Calculated properties

formula  symmetry  case  functional  remark  result
gaseous Rh(CH2CHCH2)2Cl  -  -  ωB97X-D3(BJ)  -  dipole moment 5.58 D
F-terminated β-Ga$_2$O$_3$(010) (11.6 F/nm²)  -  ligand transfer F* + HBr → Br* + HF, which hands Br to a top Ga atom (originally bonded to 3 F and 2 O), 1.37 nm² cell  r2SCAN+rVV10  the surface is metastable, as it has a lower form  zero-point correction to the activation barrier (from the adsorbed state) -0.01 eV; zero-point correction to the transition-state energy (relative to the separated reactants) 0.05 eV; zero-point correction to the adsorption energy before reaction 0.06 eV; zero-point correction to the reaction energy (from the separated reactants to the separated products) 0.06 eV
zinc-blende SiGe  F-43m  vacancy of Si, an ordered alloy, net spin 3 μB at charge -1 and 2 μB at charge -2  HISS  the spin is unsure; the carrier changes its orbital on the way; from an extrapolated curve; such barriers missed their lab check, and real ones can be far lower  classical capture barrier from the configuration-coordinate curves (electron capture at charge -1) 0.00 eV
Ru(0001) (clean surface)  -  reaction AlMe2(OiPr) → AlMe(OiPr)* + Me* (AlMe2(OiPr) = isopropoxodimethylaluminium) at a full inhibitor layer of bis(dimethylamino)dimethylsilane (bound by SiMe2(NMe2)2 → SiC6H17N2* + ½ H2; 1.9 per nm²), 1.57 nm² cell  rev-vdW-DF2//r2SCAN+rVV10  not checked against measurements; the inhibitors move aside, over an unknown barrier  reaction energy (from the separated reactants to the adsorbed products) -0.83 eV